First-principles data

Compound; Symmetry; System; Functional; Remark; Result
an extra Zr atom in amorphous WSi2; -; relaxed from the largest voids, mean over sites; RPBE on r²SCAN geometries; "not checked against measurements; a learned potential made the glass; the glass settled further at some sites"; solution energy (against bulk Zr) -1.10 eV
H/diamond(110); -; reaction H(g) + H* → H2(g) (abstraction by a radical) at a surface C atom, A = 1.07 nm² per surface cell; rev-vdW-DF2//r²SCAN+rVV10; r2SCAN+rVV10 missed its lab check on barriers; "activation barrier (from the adsorbed state) -0.03 eV; transition-state energy (relative to the separated reactants) -0.18 eV; reverse barrier (from the adsorbed products) 0.43 eV; overall barrier (largest rise from any state to a later one, desorption included) 0.09 eV"
hexagonal La2O3; P-3m1; Hf on La's site next to interstitial O, in its lowest form at each charge; HSE; not checked against measurements; "transition level above valence band (+1/-1) 1.90 eV; pressure coefficient of the transition level's height above the valence band (+1/-1) 13 meV/GPa; pressure coefficient of the transition level's depth below the conduction band (+1/-1) -8 meV/GPa"
hafnium carbide; Fm-3m, no. 225; vacancy-mediated Pd diffusion, C-site substitutional–vacancy pair, vacancy also on the C site; RPBE on r²SCAN geometries; the same calculation in r2SCAN missed its lab check; activation energy of diffusion at a fixed vacancy concentration 3.22 eV
amorphous indium gallium zinc oxide with an atomic ratio of In:Ga:Zn = 2:3:1; -; "O atom (bonded to 3 Ga; 2.48 Å from the defect) at an O vacancy holding two H (charge 0; as two H on metals; the missing O was bonded to 1 In and 2 Ga; nearest metals In at 1.9 Å, Ga at 2.0 Å, Ga at 2.5 Å, Ga at 3.2 Å and Ga at 3.6 Å)"; HSE06 on r²SCAN geometries; "such values missed their lab check; a learned potential made the glass; includes a lasting rearrangement of the glass"; quadrupole coupling C_Q of ¹⁷O 3.67 MHz
C-doped GaSb (F-43m, 5.5×10²⁰ cm⁻³, 3.12% of Ga sites substituted); -; periodic dopant array, charge state q = 0, cell fixed to the undoped r2SCAN+rVV10 lattice, no SOC; TASK on r²SCAN geometries; "not checked against measurements; its carriers are neither clearly free nor bound"; "energy of the conduction valley at L relative to the band edge (undoped host) 0.225 eV; energy of the conduction valley at 0.81 of the way from Γ to X relative to the band edge (undoped host) 0.684 eV"
amorphous Ga-Zn oxide (Ga:Zn = 1:2); -; "Zn atom (bonded to 4 O; 2.54 Å from the defect) at interstitial H (charge -1; as a hydroxyl; nearest metals Zn at 2.4 Å, Zn at 2.5 Å, Ga at 2.6 Å, Zn at 2.7 Å and Ga at 3.2 Å)"; r²SCAN; "such values missed their lab check; a learned potential made the glass; the structure isn't a minimum in HSE06; metals trap two of the electrons, and in HSE06 such forms are almost never as stable as charge +1; includes a lasting rearrangement of the glass"; "quadrupole coupling C_Q of ⁶⁷Zn -33.9 MHz; field-gradient asymmetry η 0.42"
ScF3(100) at its fivefold site; -; reaction Sc* + 3 F* + DME(g) → Sc vacancy + ScF3(DME)(g) (DME = 1,2-dimethoxyethane) at a top Sc atom (originally bonded to 5 F), surface area of 1.62 nm² per cell; HSE06-D3(BJ)//r²SCAN+rVV10; "not checked against measurements; includes a rearrangement of the surface; the vacancy's form may be peculiar to r2SCAN+rVV10"; overall reaction energy per atom removed 4.00 eV
near-interface Si dangling bond (back bonds: 2 Si, 1 O) in SiO2 on Si(001); -; 1.2 Å into the Si from interface 1, total charge 0, reaction: Si-H + HCl → Si-Cl + H2; HISS; "one path at one site in one model; not checked against measurements"; reverse barrier 2.36 eV
SiO2(0001) (α-quartz) bearing 9.7 F nm⁻²; -; "etch step (*O)SiF3 + Cl2(g) → *OCl + SiClF3(g) (Cl2 breaking the last Si-O back bond; once the site has reacted with 1 HF), surface area of 1.44 nm² per cell"; r²SCAN+rVV10; -; "Si-Cl distance at the transition state (a bond that the reaction forms) 3.23 Å; O-Cl distance at the transition state (a bond that the reaction forms) 2.09 Å; Cl-Cl distance at the transition state (a bond that the reaction breaks) 2.15 Å; Si-O distance at the transition state (a bond that the reaction breaks) 2.61 Å; lower bound on the transition state's imaginary frequency 42 cm-1"
the reaction HCl* → Cl* + H* on Si-terminated PtSi(011) (axes b < a < c) precovered with 6.3 Cl per nm²; -; 1.58 nm² cell; optB88-vdW//rev-vdW-DF2; "the same calculation in rev-vdW-DF2 missed its lab check on clean surfaces' barriers; the layer rearranges into a higher form than its reference, and a lower one may exist; the surface itself rearranges"; reverse activation barrier from the separately adsorbed products 0.82 eV
iridium; Fm-3m, no. 225; Mg randomly substituted for Ir, c = 5.8/100 per lattice site; LDA on PBEsol geometries; -; density of states at the Fermi level 0.87 states/(eV atom)
TaSi2; P6222; V on Si's site, rich limits set by the pure elements or spontaneous vacancies, ignoring other compounds; RPBE on r²SCAN geometries; not checked against measurements; "solution energy (Ta-rich, V from bulk V) 0.58 eV; solution energy (Si-rich, V from bulk V) 1.25 eV"
bare β-Si3N4(0001); -; C atom (bonded to 2 H and C, and to Si of the surface) of intact adsorbed C2H4, coverage 0.67 per nm²; r²SCAN on r²SCAN+rVV10 geometries; the surface is metastable, as it has a lower form; "Bader charge of C (ground state) -0.62 e; Bader charge of C (with the core hole, counting its charge) -1.33 e; adsorbate's gain of Bader electrons with the core hole (which overstates the charge transfer) 0.36"
silicon; Fd-3m, no. 227; F interstitial at the vacancy-type Frank partial, Burgers vector 1/3⟨111⟩, line along ⟨110⟩, fault plane (111), core structure: 5/7 ring, with every atom fourfold, one defect per 15.4 Å of line; r²SCAN; not checked against measurements; "transition level above the bulk valence band (+1/0, at the core) 0.50 eV; transition level above the bulk valence band (+1/-1, in the bulk) 0.56 eV"
α-In2Se3-type monolayer Al2Se2Te (Se-Al-Se-Al-Te, bottom to top); -; top-tetrahedral reversed form strained to the lattice of the bottom-tetrahedral polar form; r²SCAN+rVV10; not checked against measurements; "valence band maximum relative to the vacuum above (at 0.29 of the way from Γ to M) -5.107 eV; conduction band minimum relative to the vacuum above (at M) -2.757 eV"
α-gallium nitride; -; In_Ga-Li_Ga associate, charge -1, spin 1/2, about Cs symmetry, nucleus: N with 2 Ga at 1.88 Å, 1 Li at 1.95 Å and 1 In at 2.08 Å, 3.24 Å from the atom with the most spin; r²SCAN on HSE06 geometries; -; "quadrupole coupling eQVzz/h of ¹⁴N -1.65 MHz; net spin on the atom (in its Voronoi cell) 0.068 electrons"
an O vacancy near the interface of amorphous SiO2 on monolayer MoS2; -; 6.5 Å into the amorphous SiO2 from interface 2, at a site bonded to 2 Si; TASK; "one site in one model; one charge is only metastable; a nearby site is lower; a lower state of another sort isn't counted; not converged with the cell's size; the same calculation in HSE06 missed its lab check"; transition level above valence band of monolayer MoS2 (+1/0) -1.99 eV
a free-standing (100) film of 6 cation layers cut from polar orthorhombic (Pca21) ZrO2; -; polar axis c, in-plane lattice relaxed, with areas as cut, bare; r²SCAN+rVV10; "this method missed its lab check; the film left that phase as it relaxed, and what it became depends on the search"; "change from the bulk in the spacing between cation layers 1 and 2 (counted from the surface, mean of both faces) -7.2 %; change from the bulk in the spacing between cation layers 2 and 3 (counted from the surface, mean of both faces) 8.7 %; change from the bulk in the spacing between cation layers 3 and 4 (counted from the surface, mean of both faces) -7.8 %"
coherently strained V film on bare cubic TaN(100); -; -; RPBE; "the same calculation in r2SCAN+rVV10 missed its lab check on wetting; depends on the slab's thickness, as the crystal is unstable; a layer relaxed to another structure in this method; includes a change of the substrate itself; a soft, vacancy-free slab, unlike the real crystal"; energy per atom to add monolayer 2 from the unstrained bulk metal -0.52 eV
orthorhombic germanium selenide; -; Nb_Ge center; r²SCAN+rVV10 with HSE06 band edges; less sure for a partly filled d or f shell; "transition level above valence band (+1/0) 0.45 eV; transition level below conduction band (+1/0) 0.91 eV"
adlayer of atomic Ni on Ni/Si-terminated NiSi(010) (axes b < a < c); -; in-plane cell area 1.16 nm²; optB88-vdW//rev-vdW-DF2; "not checked against measurements; the surface itself rearranges; at best metastable in rev-vdW-DF2; lies above a mixture of thinner and denser layers in rev-vdW-DF2"; mean formation energy per adsorbate (10.4 per nm², against Ni(s)) -0.15 eV
Si-H cleavage, SiH(GeH3)2-H cluster for SiGe, water assisted by NH3, aqueous; -; 3 additional explicit H₂O, etchant at 1 mol L⁻¹, associative reaction path; PBE0-D3(BJ)/SMD//B3LYP-D4; "this method missed its lab check; the change with temperature is unreliable; rough, as its top isn't a saddle"; log10 of the Eyring rate per bond in s⁻¹ (80 °C, 1 mol/L of etchant) -3.0
a-Hf2Si2O5N2; -; reaction Hf-N + H2 → Hf-H + H-N of one molecule with one Hf-N bond, at one 2.05 Å bond picked for a low transition state, with the attacked Hf bonded to 4 O and 1 N, and the leaving N to 1 Si and 2 Hf at angles of 99° and 122° to the bond, at the transition state; r²SCAN+rVV10; "a learned potential made the glass; the attacked bond doesn't fully break"; "Bader charge of the attacked Hf 2.56 e; Bader charge of the leaving N -1.87 e; Bader charge of the molecule's attacking H -0.36 e; Bader charge of the transferred H 0.30 e"
single nickel adatom at an A-type step, with its square microfacet, on Os(0001); -; -; transition-state theory on RPBE with r²SCAN+rVV10's prefactor; the same calculation in r2SCAN+rVV10 missed its lab check on barriers; "rate per path of hopping on the terrace (25 °C) 5.5e+06 s⁻¹; rate per path of hopping on the terrace (100 °C) 8.3e+07 s⁻¹; rate per path of hopping on the terrace (250 °C) 1.8e+09 s⁻¹; rate per path of hopping on the terrace (400 °C) 1e+10 s⁻¹"
OH-terminated β-Ga2O3(010) with 5.8 terminal and 5.8 bridging hydroxyls per nm²; -; "surface Ga atom (bonded to 4 O, and to O of the adsorbate; 1.9 Å below the adsorbate-free surface's top heavy atom) beside the adsorbed product of the step OH* + MeOH → OMe* + H2O, θ = 0.73 nm⁻²"; HSE06 ΔSCF on r²SCAN+rVV10 geometries; "its lab check passed, but had no case like this; its calibration, in a metal, may not carry over; the product may have lower forms"; core-level Ga 2p3/2 binding energy (from the vacuum level of the adsorbate-free surface, calibrated to one measured line) 1122.72 eV
product complex for the gas-phase ligand-exchange reaction RuCl4 + Al(C2H5)3 → Ru(C2H5)Cl3 + Al(C2H5)2Cl; -; spin-zero state; ωB97X-D3(BJ); -; "Ru-Cl distance (bond that the reaction breaks) 2.49 Å; Ru-Cl Mayer bond order (bond that the reaction breaks) 0.54; Al-C distance (bond that the reaction breaks) 4.27 Å; Al-C Mayer bond order (bond that the reaction breaks) 0.00; Ru-C distance (bond that the reaction forms) 2.00 Å; Ru-C Mayer bond order (bond that the reaction forms) 1.02"
strontium-doped Hf0.75Zr0.25O2 in the polar Pca2_1 phase, Sr on 3.12% of cation sites with compensating V_O on 1.56% of O sites; -; fully relaxed, one Hf23Zr8SrO63 SQS, lowest unconstrained polarization switching pathway found for 32 f.u.; GGA-PBEsol; not checked against measurements; switching barrier 51.3 meV per formula unit
gaseous InMe2(Me-amd); -; name: (N,N'-dimethylacetamidinato)dimethylindium; binary-encounter-Bethe (BEB) theory on G0W0 levels//ωB97X-D3(BJ); this method missed its lab check; peak total electron-impact ionization cross section 27.4 Å²
Ga-doped ZnTe (F-43m, 2.8×10²⁰ cm⁻³, 1.56% of Zn sites substituted); -; periodic dopant array, charge state q = 0, cell fixed to the undoped r2SCAN+rVV10 lattice, no SOC; TASK on r²SCAN geometries; not checked against measurements; "energy of the conduction valley at L relative to the band edge (undoped host) 0.262 eV; change on doping in the energy of the conduction valley at L relative to the band edge -0.015 eV"
reaction MoH2Cp2* → MoH2(Cp)* + (Cp)* on Mo(110) precovered with 1.1 (Cp) per nm²; -; in-plane cell area 1.75 nm²; rev-vdW-DF2; "this method missed its lab check on clean surfaces' barriers; an adsorbate's ring lies on the surface, and has nearly left its metal; it may split as it lands"; activation barrier from the adsorbed reactant 0.20 eV
interstitial B in the subsurface of Si/Ti-terminated Ti5Si3(0001); -; 2.1 B atoms/nm², lowest-energy site within 2.15 Å below the surface; rev-vdW-DF2; -; "vibrational frequency of B in the fixed host (lowest of three modes) 532 cm⁻¹; vibrational frequency of B in the fixed host (middle of three modes) 583 cm⁻¹; vibrational frequency of B in the fixed host (highest of three modes) 586 cm⁻¹"